compound & symmetry & system & method & result \\
\hline
Ti$_6$ON$_5$ & No. 12 & (10$\bar{1}$) facet & r²SCAN & vacuum work function 2.58 eV \\
La$_3$CO$_2$ & No. 71 & - & r²SCAN & shear modulus 63 GPa; E 161 GPa \\
orthorhombic NaTaO3 & Pnma & - & the study of doping limits (r2SCAN, against HSE06's band edges) & n-type Fermi-level pinning position below the conduction band edge -0.65 eV \\
CaHgO$_2$ & No. 166 & - & r²SCAN & density 6.56 g/cc; cohesive energy per atom 3.98 eV per atom \\
V$_5$Al$_2$C$_3$ & No. 166 & O at an interstitial site (O$_{\mathrm{i}}$) & r²SCAN & binding energy of a single interstitial O atom 3.34 eV; ΔV on adding one O atom 4.6 Å^3; change in the cell's net magnetic moment due to a single oxygen interstitial 0.00 μ_B \\
TiV$_2$O$_7$ & No. 205 & Sn at the vanadium position (Sn$_{\mathrm{V}}$) & r2SCAN, against HSE06's band edges & depth of the donor charge transition level from the CBM 2.09 eV; acceptor ionisation energy (E$_A$ − E$_V$) 1.34 eV; deepest defect energy level (above the VBM or below the CBM, whichever is closer) 1.34 eV \\
SrZrO$_3$ & No. 62 & - & G0W0@r2SCAN (with r2SCAN's spin-orbit coupling added) & minimum vertical band gap from one-shot GW with spin-orbit coupling 5.93 eV; calculated ΔE$_g$ (direct minus fundamental, SOC-corrected G0W0) 0.03 eV \\
Lu$_2$UO$_6$ & No. 13 & (21$\bar{1}$) facet & r²SCAN & ionization energy 6.43 eV \\
Ni$_3$Pt$_4$ & No. 146 & - & r²SCAN & bulk modulus K 217 GPa \\
Mg$_2$SeS & No. 166 & - & r2SCAN+rVV10 & bulk modulus K 74 GPa \\
CuMg$_2$GaSe$_4$ & No. 121 & - & r²SCAN & net spin moment 0.00 μ_B/atom \\
Bi$_3$SbTe$_6$ & No. 160 & - & r2SCAN+rVV10 & density 7.29 g/cc; decomposition energy (negative if stable) 0 meV/atom; cohesive energy per atom 2.78 eV per atom \\
Cd$_2$SnGeP$_4$ & No. 82 & - & r²SCAN & bulk modulus K 69 GPa \\
LaCu$_2$Si$_2$ & No. 139 & - & r²SCAN & shear modulus 72.6 GPa; E 179 GPa \\
NaPO3NH3 & P63 & - & r²SCAN & shear modulus 30 GPa; E 73 GPa \\
SrIn$_2$Bi$_2$ & No. 194 & - & r2SCAN+rVV10 & bulk modulus K 37 GPa \\
Mg$_2$Rh$_3$Si & No. 194 & - & r²SCAN & formation energy from the elements -0.61 eV per atom \\
Ag2MgSiTe4 & I-42m, tetragonal & - & HSE06 & calculated E$_g$ (direct) 1.43 eV \\
KCu$_3$Te$_2$ & No. 12 & - & HSE06 & calculated E$_g$ (direct) 1.36 eV; calculated E$_{gap}$ with SO coupling 1.27 eV \\
AlS & R3m & - & r2SCAN+D4 & density 2.24 g/cc; decomposition energy (negative if stable) 40 meV/atom \\
TiPt2Cu & I4/mmm & pair: Cu Ti & a learned potential & lowest two-atom swap energy from a machine-learned potential (MLIP-relaxed cells, no DFT relaxation) 1.55 eV; energy above the parent crystal of the most favorable other chemical ordering, from a machine-learning interatomic potential in cells optimized by it and not by DFT (smallest cells, or any if clearly below the parent) 40 meV/atom \\
Li$_3$Ag$_3$Sn & No. 176 & (11$\bar{2}$0) facet & r2SCAN+rVV10 & vacuum work function 3.48 eV \\
Cd$_2$TeSe & No. 115 & Bi at the Se position (Bi$_{\mathrm{Se}}$) & the study of a defect (r2SCAN+rVV10, against HSE06's band edges) & energy of formation of the defect with the Fermi energy at the gap centre, in the growth limit that favours it 1.04 eV \\
Ti$_2$CrPd & No. 225 & (110) facet, slab: large & r²SCAN & energy of fluorine adsorption with the regularized-restored SCAN (r²SCAN) functional -2.603 eV \\